AgPb2ClBr4 (space group C2/m), (100) surface, 17.8 Å film | MS1 (remark: doubtful: it includes the strain energy of another functional's geometry) | surface energy per unit area 0.1 J/m^2
AmP (space group Fm-3m), (001) surface, 16.8 Å film | PBEsol+SOC | net magnetic moment μ 2.8 Bohr magnetons per atom
ordered WS$_{1.5}$Te$_{0.5}$ (space group P2/m), freestanding sheet, 2 monolayers | rev-vdW-DF2 | ionization potential 5.6 eV
Sn4OF6 (space group P212121), (010) surface, 10.7 Å film | LAK | electron affinity χ 2.2 eV
CrCu$_{2}$Se$_{4}$ (space group I$\bar{4}$2m) | HSE06 | calculated band gap E$_{g}$ 0.9 eV
ordered Hf$_{0.5}$Ti$_{0.5}$SeTe (space group P$\bar{3}$m1), neutral tellurium monovacancy (VTe), pure-element reservoirs, 54-atom supercell | MS1 (remark: doubtful: it includes the strain energy of another functional's geometry) | defect formation energy 2.5 eV
AlMo$_{2}$ (space group P$\bar{3}$m1), (10$\bar{1}$1) facet, 11.0 Å thick layer | v2-sregTM | N(E) within ~0.2 eV of E$_{F}$ 0.585 states/eV per atom
AlPdMg$_{2}$ (space group P6$_{3}$/mmc), (0001) facet, 8.6 Å thick layer | r²SCAN+D3(BJ)-ATM | N(E) within ~0.2 eV of E$_{F}$ 0.280 states/eV per atom
Ti$_{4}$HfC$_{2}$N$_{3}$ (space group I4mm) | HSE06 | N(E) within ~0.2 eV of E$_{F}$ 0.266 states/eV per atom
Ga$_{3}$Ni$_{2}$Ru (space group P4/mmm), aluminum on the nickel site (AlNi), on 1 of 8 sublattice sites | PBEsol | N(E) within ~0.4 eV of E$_{F}$ 0.424 states/eV per atom
WMoS3Te (space group Cm), sheet, 2 layers | r2SCAN (remark: doubtful) | ionization potential 6.0 eV
AlZnIr$_{2}$Mn$_{2}$Ti$_{2}$ (space group P$\bar{4}$m2), neutral aluminum monovacancy (VAl), pure-element reservoirs, 32-atom supercell | PBEsol | defect formation energy 3.8 eV
Ga$_{2}$MnS$_{3}$Te (space group P1), neutral gallium monovacancy (VGa) (site 1 of 2), 35-atom host supercell | PBEsol+DMFT | maximum long-time d-shell magnetic moment in the paramagnetic phase 4.782 μB | largest instantaneous d-shell moment m$_{inst}$ 4.805 μB
Ga$_{3}$PdPt$_{2}$Mg$_{3}$ (space group P31m), neutral gallium monovacancy (VGa), pure-element reservoirs, 27-atom supercell | r²SCAN+D3(BJ)-ATM | defect formation energy 1.4 eV
InSn2Te3 (space group P-3m1), (11-20) surface, 4.4 Å film | r²SCAN+SOC | N(E) within ~0.2 eV of E$_{F}$ 0.383 states/eV per atom
Bi$_{2}$Pd$_{4}$Ba (space group P4$_{2}$/mnm), tin on the bismuth site (SnBi), on 1 of 8 sublattice sites | r²SCAN+rVV10+SOC | N(E) within ~0.4 eV of E$_{F}$ 0.537 states/eV per atom